compound	symmetry	method	result
Sr₂CaMgF₈	I4/mmm, No. 139	PET-MAD-S 1.6 (machine-learned potential)	ω_max(Γ) of the simulation cell 395.9 cm^-1
In₂AlPAs₂	Cm, No. 8	GGA-PBEsol	ω_max(Γ) of the simulation cell 407.0 cm^-1
ordered Hf₀.₇₅Zr₀.₂₅O₂	I4̄2m, No. 121	SevenNet-0 (machine-learned potential)	ω_max(Γ) of the simulation cell 687.3 cm^-1; formation energy referenced to the P42/nmc phases of HfO₂ and ZrO₂ -0.703 meV atom⁻¹
hexagonal CdS	-	GGA-PBEsol	ω_max(Γ) of the simulation cell 300.3 cm^-1